Q: What does r²SCAN give for U2W2C3 (uranium tungsten carbide) (space group No. 12)?
A: The largest local spin moment inside an integration sphere is 1.45 Bohr magnetons.

Task: estimate the r2SCAN+U result for Ra2FeWO6 (radium iron tungsten oxide) (space group No. 139).
Answer: largest local spin moment inside an integration sphere 3.46 Bohr magnetons

Task: estimate the r²SCAN result for V4Co2Ir3 intermetallic (space group No. 12).
Answer: largest local spin moment inside an integration sphere 1.18 Bohr magnetons

Q: What does r2SCAN+rVV10 give for In2NOSr6 (space group No. 225)?
A: The largest local spin moment inside an integration sphere is 0.41 Bohr magnetons.

Q: What does r2SCAN+rVV10 give for MgPuI6 (magnesium plutonium iodide) (space group No. 162)?
A: The largest local spin moment inside an integration sphere is 4.31 Bohr magnetons.

Q: What does r2SCAN+U give for O7P2VZn (space group No. 14)?
A: The largest local spin moment inside an integration sphere is 2.27 Bohr magnetons and the E(best non-AM order) − E(best AM order) is -4.2 meV per magnetic atom.

Task: estimate the r²SCAN result for Ag2F8Si (space group No. 12).
Answer: largest local spin moment inside an integration sphere 0.53 Bohr magnetons

Task: estimate the r²SCAN result for Ti4MnPd3 intermetallic (space group No. 123).
Answer: largest local spin moment inside an integration sphere 0.86 Bohr magnetons

Task: estimate the r2SCAN+U result for MgFe2O5 (magnesium iron oxide) (space group No. 63).
Answer: largest local spin moment inside an integration sphere 3.26 Bohr magnetons and E(best non-AM order) − E(best AM order) -94 meV per magnetic atom

Q: What does r²SCAN give for Ta2Co3Ru intermetallic (space group No. 194)?
A: The largest local spin moment inside an integration sphere is 1.51 Bohr magnetons and the E(best non-AM order) − E(best AM order) is -62 meV per magnetic atom.

Task: estimate the r2SCAN+rVV10 result for Ba2YSb2 (barium yttrium antimonide) (space group No. 72).
Answer: largest local spin moment inside an integration sphere 0.29 Bohr magnetons

Task: estimate the r2SCAN+U result for HfMoO4 (hafnium molybdenum oxide) (space group No. 12).
Answer: largest local spin moment inside an integration sphere 1.15 Bohr magnetons

Task: estimate the r2SCAN+rVV10 result for trigonal iron thiogallate.
Answer: largest local spin moment inside an integration sphere 3.43 Bohr magnetons

Q: What does r2SCAN+rVV10 give for Cu2Br13 (copper bromide) (space group No. 2)?
A: The largest local spin moment inside an integration sphere is 0.28 Bohr magnetons.

Task: estimate the r2SCAN+U result for LiMn3F7 (lithium manganese fluoride) (space group No. 63).
Answer: largest local spin moment inside an integration sphere 4.34 Bohr magnetons and E(best non-AM order) − E(best AM order) -2.4 meV per magnetic atom

Q: What does r²SCAN give for NiPd6Sn (space group P4/mmm)?
A: The largest local spin moment inside an integration sphere is 1.23 Bohr magnetons.

Task: estimate the r2SCAN+rVV10 result for Cl6HRu (space group No. 12).
Answer: largest local spin moment inside an integration sphere 1.61 Bohr magnetons

Task: estimate the r²SCAN result for Nb5FeRu10B4 (niobium iron ruthenium boride) (space group No. 83).
Answer: largest local spin moment inside an integration sphere 3.32 Bohr magnetons

Task: estimate the r2SCAN+rVV10 result for Y4CO (space group P2/m).
Answer: largest local spin moment inside an integration sphere 0.09 Bohr magnetons

Task: estimate the r²SCAN result for YSc2IrO8 (space group Cmmm).
Answer: largest local spin moment inside an integration sphere 0.76 Bohr magnetons

Q: What does r2SCAN+U give for CuMg14CoO16 (copper magnesium cobalt oxide) (space group No. 47)?
A: The largest local spin moment inside an integration sphere is 2.55 Bohr magnetons.

Task: estimate the r2SCAN+U result for O6PTi2 (space group No. 12).
Answer: largest local spin moment inside an integration sphere 0.61 Bohr magnetons

Task: estimate the r²SCAN result for Gd3ScO6 (space group Cmc21).
Answer: largest local spin moment inside an integration sphere 6.86 Bohr magnetons, avg. spin splitting (VBM − 1 eV to VBM) 0.018 eV, splitting between spin-up and spin-down bands averaged over the bottom 1 eV of empty states 0.010 eV and E(best non-AM order) − E(best AM order) -0.1 meV per magnetic atom

Task: estimate the r²SCAN result for K3Ca2OsO6 (potassium calcium osmium oxide) (space group No. 12).
Answer: largest local spin moment inside an integration sphere 1.45 Bohr magnetons